Simulation summary

## initially bare amorphous Al2O3, after adsorbing 7.2 HCl per nm², removal of one surface atom as AlCl3(g), 1.11 nm² cell
HSE06//r²SCAN+rVV10 results
remark: not checked against measurements; a rebuilt layer, which a real surface needn't reach; an upper bound; one patch of a glass that a learned potential made
energy required for removal at the least strongly held site found, any ligands being taken from the surface: 3.87 eV

## reaction Ir(MeCp)(cod)* + H* → Ir(cod)* + MeCpH* on Ir(100), MeCpH: 1-methylcyclopentadiene, cod: 1,5-cyclooctadiene
RPBE//rev-vdW-DF2 results
remark: the path may rise further; only an estimate, as no saddle converged
activation barrier with respect to the separately adsorbed reactants: 0.18 eV

## gaseous RuMeF3, name: trifluoro(methyl)ruthenium
binary-encounter-Bethe (BEB) theory on G0W0 levels//ωB97X-D3(BJ) results
remark: not checked against measurements; a ground state's spin is unsure
total ionization cross section at an incident electron energy of 12 eV: 0.122 Å²
total ionization cross section at an incident electron energy of 15 eV: 0.684 Å²
total ionization cross section at an incident electron energy of 20 eV: 2.92 Å²
total ionization cross section at an incident electron energy of 30 eV: 6.57 Å²
total ionization cross section at an incident electron energy of 50 eV: 10.1 Å²
total ionization cross section at an incident electron energy of 70 eV: 11.4 Å²

## alpha-gallium nitride, nitrogen self-interstitial neighboring a boron dopant on a gallium site (N_i–B_Ga), charge 0, Cs symmetry, local vibrational mode: the 9th highest of 10, in a phonon gap
DFT (r2SCAN) results
normalized kinetic energy distribution (KED) weight in the mode for a neighboring N atom 1.66 Å away from the defect's B: 0.35
proportion of the vibrational mode's kinetic energy localised on the boron of the defect: 0.13
proportion of the vibrational mode's kinetic energy localised on the nitrogen of the defect: 0.09
fraction of the mode's kinetic energy on an N atom 1.64 Å from the defect's B (larger fraction of 2 such atoms): 0.09
fractional contribution to the mode's kinetic energy from the smaller contributor of 2 nitrogen atoms 1.64 Å from the defect's boron: 0.09
mode KE fraction on one Ga (2.17 Å from defect N): 0.06

## amorphous Ga-Zn oxide (Ga:Zn = 1:5), Zn atom (bonded to 4 O; 3.89 Å from the defect) at an O vacancy (charge +2; the missing O was bonded to 1 Ga and 3 Zn; nearest metals Zn at 1.8 Å, Zn at 2.1 Å, Zn at 2.3 Å, Ga at 2.5 Å and Zn at 3.2 Å)
LAK on r²SCAN geometries results
remark: such values missed their lab check; a learned potential made the glass
electric quadrupole interaction constant C_Q(⁶⁷Zn): -25.4 MHz

## α-cristobalite SiO2(101) surface with a coverage of 4.9 Cl/nm², etch step (*O)2SiCl2 + HF(g) → (*O)SiCl2F + *OH (HF breaking the Si-O back bond; once the site has reacted with 1 HCl), 1.63 nm² surface cell
transition-state theory on HSE06-D3(BJ)//r²SCAN+rVV10 with a CCSD(T) cluster correction results
remark: r2SCAN+rVV10 missed its lab check on barriers
log base 10 of the number of barrier crossings per second per open site from the gas at 25 °C and 1 Torr: -20.5
log base 10 of the number of barrier crossings per second per open site from the gas at 250 °C and 1 Torr: -10.8
log base 10 of the number of barrier crossings per second per open site from the gas at 600 °C and 1 Torr: -5.6
base-10 logarithm of the first-order rate constant in s⁻¹ for reaction of the adsorbed reactant at 25 °C: -13.2

## a-In–Ga–Zn–O with cation ratio In:Ga:Zn = 5:1:6, O atom (neighbours In at 2.09 Å (which has 5 O), Zn at 2.15 Å (4 O), Zn at 2.16 Å (5 O), In at 2.26 Å (6 O)), pristine, quenched model 5
DFT (r2SCAN) results
remark: not checked against measurements; a learned potential made the glass
initial-state chemical shift of the O 1s binding energy from its mean in the defect-free film: 0.27 eV

## second intermediate in the aqueous cleavage of the Si-N bond of Si(NHSiH3)(NH2)2-NHSiH3 (a cluster model of silicon nitride) by HF with H3PO4, 3 further explicit waters, etchant at 1 mol/L, its parts already together, associative path; at this point: adduct
B3LYP-D4/C-PCM results
Si–N distance to the leaving group: 1.811 angstrom

## the reaction H2O* → OH* + H* on Ru(0001) precovered with 6.9 Cl per nm², 1.02 nm² cell
harmonic transition-state theory on RPBE//rev-vdW-DF2 results
log10(k1/s⁻¹), forward step, T = 200 °C: -0.1
log10(k1/s⁻¹), forward step, T = 300 °C: 2.3
log10(k1/s⁻¹), forward step, T = 400 °C: 4.0
log10 of the backward rate constant in site⁻¹ s⁻¹ at 300 °C and unit coverages: 8.5
log10 of the reactive sticking coefficient at 300 °C, neglecting site blocking by the layer: -13.4

## Sb on W's site in amorphous W50Si20N30, mean over sites
DFT (r2SCAN) results
remark: not checked against measurements; a learned potential made the glass; some hops differ from the host atom's; only 1 site gave a value; sites were chosen for an easy hop of the host's atom
binding energy of the solute–V_W pair at neighbouring sites (positive = bound): 0.66 eV
activation energy of the vacancy hop relative to that of W itself (difference in barriers minus vacancy binding): -1.61 eV

## zirconium nitride in Fm-3m, randomly placed Ti atoms on Zr sites, defect-to-lattice-site ratio 12.0:100, corresponding to 24% of the zirconium positions
r²SCAN on PBEsol geometries results
g(EF), electronic density of states per atom at the Fermi level: 0.35 states/(eV atom)

## tungstenite (tungsten disulfide) in P63/mmc, hydrogen interstitial neighboring a nitrogen dopant on a sulfur site (H_i–N_S), 2H polytype, at the measured lattice, charge 0, C3v symmetry, local vibrational mode: the 3rd highest of 4
DFT (r2SCAN) results
harmonic wavenumber ν̃: 628 cm⁻¹
harmonic frequency with the defect's H replaced by D: 608 cm⁻¹
harmonic LVM frequency (defect nitrogen as ¹⁵N instead of ¹⁴N): 610 cm⁻¹

## reaction 2 Ni(iPr-amd)2(g) + 5 Al(CH3)3(g) → Ni2Al3(s) + 2 Al(iPr-amd)(CH3)2(g) + 2 CH3CHCH2(g) + 2 CH3CCH(g) + 2 CH3CN(g) + 2 CH2NH(g) + 4 C2H2(g) + 23/2 H2(g) + CH4(g), iPr-amd: N,N'-diisopropylacetamidinate
r²SCAN+rVV10//rev-vdW-DF2 results
remark: this method missed its lab check, putting depositions too far uphill
ZPE-uncorrected reaction energy (electronic energies only): 17.20 eV
reaction free energy at 200 °C with each gas at 1 bar: 2.09 eV
reaction free energy at 300 °C with each gas at 1 bar: -0.47 eV
reaction free energy at 400 °C with each gas at 1 bar: -3.04 eV

## CH3C(CH2)CH3 on the Hf/N-terminated (100) surface of HfN
detailed balance with unit sticking on rev-vdW-DF2 results
remark: this method missed its lab check on binding energies
log10 k_des (s⁻¹) at 200 °C: 7.3
log10 k_des (s⁻¹) at 300 °C: 9.0
log10 k_des (s⁻¹) at 400 °C: 10.1

## monoclinic Ga2O3 (β phase, C2/m) with a substitutional Ta density of 9.5×10²⁰/cm³ (2.5% of the Ga lattice sites), periodic neutral impurity centers of C1h symmetry, 6 O in the first coordination shell, pristine r2SCAN lattice vectors, non-SOC calculation
DFT (r2SCAN) results
remark: not checked against measurements
total magnetic moment per dopant: 0.99 μ_B
on-site magnetic moment of tantalum: 0.71 μ_B
spin moment on the atoms adjacent to Ta: 0.00 μ_B

## amorphous ternary oxide containing indium and zinc in a mole ratio of 5 to 1, Zn atom (bonded to 5 O at 2.00 to 2.20 Å), pristine, quenched model 4
HSE06 on r²SCAN geometries results
remark: such values missed their lab check; a learned potential made the glass
electric quadrupole interaction constant C_Q(⁶⁷Zn): -18.7 MHz

## AlIr in Pm-3m, vacancy-assisted copper migration, occupying the Al lattice site, associated with a missing Al atom
DFT (r2SCAN) results
remark: not checked against measurements; the ideal crystal is unstable in this method; may not be converged with the cell's size
solute–vacancy binding enthalpy at 0 K (positive when the pair is bound): -0.27 eV

## reaction SiHCl3* → SiHCl2* + Cl* on Si-terminated C54-TiSi2(111) precovered with 3.9 (Cp) per nm², surface cell area 1.82 nm²
r²SCAN+rVV10//rev-vdW-DF2 results
remark: the same calculation in rev-vdW-DF2 missed its lab check on clean surfaces' barriers; the layer has a lower arrangement that the search missed
activation energy from the adsorbed reactant: 1.95 eV
Ea,app (from the gas-phase reactant): 1.55 eV

## isolated Ca atom on free-standing monolayer 1H-MoS2 with one Nb-for-Mo substitution, at its adsorption site
r²SCAN+rVV10 results
remark: this method missed its lab check
vertical distance from the sheet midplane: 3.36 angstrom

## the reaction (CH3)2NNH2* → CH3N(CH2)NH2* + H* on Mo(110) precovered with 1.7 C6H6 per nm², 1.75 nm² cell
RPBE//rev-vdW-DF2 results
activation energy from the adsorbed reactant: 0.53 eV

## clean (110)-oriented GaP surface, reaction GeH4(g) → GeH3* + H* (dissociative adsorption; GeH3 goes to the Ga atom and H to the P atom) at two bonded surface atoms (bare Ga and bare P), 1.25 nm² supercell
HSE06-D3(BJ)//r²SCAN+rVV10 results
remark: r2SCAN+rVV10 missed its lab check on barriers
ΔE‡ relative to the adsorbed reactants: 1.25 eV
ETS relative to the separated reactants: 0.75 eV
reverse barrier height: 1.07 eV
overall kinetic barrier (largest E_later − E_earlier over all pairs of states): 1.25 eV

## ordered Mg0.125Zn0.875Se in F-43m, iridium dopant on a zinc site (IrZn), chemically ordered alloy, 4b site, 4 Se neighbors, mean bond length 2.47 Å
DFT (r2SCAN) results
r_min(Ir–Se), charge state q = +2: 2.40 angstrom
off-center displacement of Ir (charge state +2): 0.02 angstrom
r_min(Ir–Se), charge state q = +1: 2.42 angstrom
off-center displacement of Ir (charge state +1): 0.05 angstrom
r_min(Ir–Se), charge state q = 0: 2.51 angstrom
off-center displacement of Ir (charge state 0): 0.01 angstrom

## rearranged form of bare monoclinic HfO2(001), then modified (added HCl: 0.9 per nm²), recoil ejection of OH from the surface, one run with OH recoiling as a unit at an initial 7.646 eV along the outward normal, bound to the surface by 2 O–Hf bonds, its O starting 0.94 Å below the uppermost atom, 1.06 nm² supercell at 0 K
r²SCAN molecular dynamics results
Ek of OH normal to the surface (t = 5.94 fs): 6.39 eV
Ek of OH normal to the surface (t = 12.77 fs): 4.31 eV
Ek of OH normal to the surface (t = 21.07 fs): 2.67 eV
Ek of OH normal to the surface (t = 30.07 fs): 1.68 eV
Ek of OH normal to the surface (t = 43.57 fs): 1.14 eV
Ek of OH normal to the surface (t = 57.02 fs): 0.93 eV

## HfB2 in P6/mmm, F trapped at a vacancy of B, F next to 3 Hf and 4 B
DFT (r2SCAN) results
remark: not checked against measurements
vacancy trapping energy of interstitial fluorine neglecting zero-point energy (positive when trapping is favorable): 3.24 eV
ZPE-corrected binding energy of interstitial fluorine to the vacancy (positive for attraction): 3.25 eV

## zirconium silicate in I41/amd, cerium dopant on a zirconium site (CeZr)
DFT (r2SCAN) results
remark: this charge state isn't settled
r_min(Ce–O), charge state q = +1: 2.20 angstrom
off-center displacement of Ce (charge state +1): 0.05 angstrom

## 1T-hafnium disulfide in P-3m1, titanium dopant on a hafnium site (TiHf), under the most favourable growth conditions for the dopant, Δμ_Ti = -3.15 eV and Δμ_Hf = -4 eV relative to the elemental phases
r²SCAN+rVV10 with HSE06 band edges results
remark: not checked against measurements
ΔEf(q = +2) with the Fermi energy at the VBM: 0.98 eV
ΔEf(q = 0) with the Fermi energy at the VBM: 0.17 eV
ΔEf(q = -1) with the Fermi energy at the VBM: 1.71 eV
formation energy with the Fermi level at midgap: 0.17 eV

## Ge(110), with one H on each top Ge atom, etch step (*Ge)(*GeH)2GeF + H2O(g) → (*GeH)2GeF(OH) + *GeH (H2O breaking the Ge-Ge back bond), 1.36 nm² cell
RPBE//r²SCAN+rVV10 results
remark: not checked against measurements
E_ads = E(surface + reactant) − E(surface) − E(reactant): -0.04 eV
reaction energy ΔEr (product relative to isolated reactants): 0.57 eV

## Zn on Hf's site near the interface of amorphous HfO2 on amorphous In3GaZn2O8, 0.1 Å into the amorphous In3GaZn2O8 from interface 1, at a site bonded to 6 O
hybrid DFT (HSE06) results
remark: one site in one model; the glass itself may hold the carrier; involves a charge at which the stack's own anions bond to each other; this method missed its lab check; includes rebonding
mass-weighted displacement ΔQ between charge states 0 and -2: 16.1 amu^½ Å

## zincblende Si0.5Ge0.5 in F-43m, silver dopant on a silicon site (AgSi), an ordered alloy, charge -2, spin 1/2, about C1 symmetry, nucleus: Ge with 3 Si at 2.37 to 2.39 Å and 1 Ag at 2.49 Å, with the most spin
PBEsol on HSE06 geometries results
∫(ρ↑ − ρ↓) dV over the atom's Voronoi cell: 0.177 electrons

## bare TiN(100), ordered monolayer of the sulfonic acid C8H18O3S (R-SO3H → RSO3* + ½ H2, R = octyl), 3.2 molecules per nm², 2 per cell
r²SCAN+rVV10 on rev-vdW-DF2 geometries results
remark: this kind of calculation missed its lab check; such changes were mostly too negative
work function shift ΔΦ on coating: 0.56 eV

## β-silicon nitride, hafnium dopant on a silicon site neighboring a carbon dopant on a silicon site (HfSi–CSi), lowest-energy configuration for each charge state
hybrid DFT (HSE06) results
remark: the supercell may bias an open shell's anisotropy; not checked against measurements
strain derivative of the defect formation energy, dE_f/dε, for biaxial tension in the (001) plane, q = +1, EF at the VBM: -261 meV/%
dE_f/dε for uniaxial stress ∥ [100] (ε > 0 in tension, q = +1, EF = E_VBM, min. over orientations): -213 meV/%
max. dE_f/dε over orientations (uniaxial stress ∥ [100], tensile ε > 0, q = +1, EF = E_VBM): 88 meV/%

## a-In–Ga–Zn–O with cation ratio In:Ga:Zn = 1:3:2, metal with a share of the trapped electrons at an O vacancy holding one H (charge -1; with two electrons trapped on metals)
HSE06 on r²SCAN geometries results
remark: such values missed their lab check, which had only other elements; a learned potential made the glass; some sites may ionize in a larger cell; some sites include a lasting rearrangement of the glass; most sites are probably less stable than at charge +1
average magnitude of C_Q = e²qQ/h for ¹¹⁵In over 13 sites where the species is In: 353 MHz
smallest ¹¹⁵In NMR quadrupolar coupling magnitude C_Q among 13 sites where the atom in question is indium: 167 MHz
¹¹⁵In nuclear quadrupole coupling constant C_Q (absolute value, maximum over 13 indium sites): 547 MHz
spread (1 s.d.) in the absolute value of the nuclear quadrupole coupling constant C_Q of ¹¹⁵In among 13 sites where the atom is indium: 110 MHz
5-site mean of the magnitude of C_Q = eQV_zz/h for In-115 bound to 3 O: 410 MHz
8-site mean of the magnitude of C_Q = eQV_zz/h for In-115 bound to 4 O: 317 MHz